{"formula": "Na2TlFeO4", "sg": "P2/m", "case": "neutral O vacancy (6-fold site), 32-atom cell, from the pure elements", "xc": "r²SCAN+rVV10", "defect formation enthalpy ΔH_f [eV]": 2.71}
{"formula": "Ni₂AuIn₂", "sg": "P3m1, trigonal", "case": "neutral gold vacancy (11-fold site), vs. pure elements, 30 atoms/cell", "xc": "SevenNet-0 (machine-learned potential)", "defect formation enthalpy ΔH_f [eV]": 1.38}
{"formula": "Ga4Al2N3P3", "sg": "P2", "case": "neutral P vacancy (next to 2 Al and 2 Ga), 24-atom cell, from the pure elements", "xc": "r²SCAN", "defect formation enthalpy ΔH_f [eV]": 1.65}
{"formula": "SrPt₄ZnSb", "sg": "P1̄, triclinic", "case": "neutral platinum vacancy (site 3 of 4), vs. pure elements, 42 atoms/cell", "xc": "GGA-PBEsol", "defect formation enthalpy ΔH_f [eV]": 2.07}